Computed values

- reaction MoH2Cp2* → MoH2(Cp)* + (Cp)* on Si-terminated tetragonal MoSi2(112) precovered with 6.1 Cl per nm², 1.65 nm² cell: RPBE//rev-vdW-DF2 (remark: the surface itself rearranges; the layer rearranges into a higher form than its reference, and a lower one may exist; the search may have missed a lower arrangement of the layer; may include a further rebuilding of the surface; DFT didn't follow the whole path) transition-state energy relative to the gas-phase reactant 4.45 eV
- elementary step HI* → H* + I* on Cl/Ru(0001) (Cl precoverage 6.9 nm⁻²), 1.02 nm² cell: r²SCAN+rVV10//rev-vdW-DF2 (remark: the same calculation in rev-vdW-DF2 missed its lab check on clean surfaces' barriers; any barrier to entering the layer is left out) transition-state energy relative to the gas-phase reactant -0.21 eV
- *IrCl(CO)3 → *Ir(CO)3 + *Cl on C2H5*-precovered Ir(111), 3.9 C2H5* nm⁻², 1.03 nm² cell: rev-vdW-DF2 (remark: this method missed its lab check on clean surfaces' barriers; the saddle has no imaginary mode on a rigid slab) transition-state energy relative to the gas-phase reactant -2.30 eV, transition-state destabilization relative to the clean surface, both energies referenced to the gas (positive = less stable) 0.89 eV
- scission of surface-bound Al(CH3)3 into surface-bound Al(CH3)2 and CH3 on Mo(110) predosed with O to 6.2 atoms/nm², 1.12 nm² cell: rev-vdW-DF2 (remark: this method missed its lab check on clean surfaces' barriers) transition-state energy relative to the gas-phase reactant -1.32 eV